Computed values

Compound; Space group; System; Functional; Remark; Result
Ga2PAs; #1; V_As^{0} (site 1 of 4), vs. pure elements, 32 atoms/cell; r2SCAN; -; defect formation energy 3.83 eV
Ta6WMo5; Immm; -; BEEF-vdW; -; density of electronic states g(E) within roughly 0.4 eV on either side of the Fermi level 0.774 states/eV per atom
SnWS4; #164; Cl_S (site 3 of 4), substituted fraction x = 1/24; HSE06+D3(BJ); doubtful: it includes the strain energy of another functional's geometry; ΔE_sub 1.49 eV
Pt12W; #204; -; r2SCAN+D3(BJ); -; density of electronic states g(E) within roughly 0.4 eV on either side of the Fermi level 1.024 states/eV per atom
Co3ZrSc2; #123; -; AM05+SOC; -; calculated Eg 0.00 eV
AgSn2TeSe3; R-3m; neutral Te-on-Sn antisite (next to 6 Se), 28-atom cell, from the pure elements; r2SCAN; -; defect formation energy 1.51 eV
MnGeTe3; #148; freestanding sheet, 1 ML; HSE12; -; largest local magnetic moment (spin contribution) 4.500 μ_B
In2Zn4Zr3; #12; (001) surface, slab thickness = 14.7 Å; HSE06; -; work function Φ 4.10 eV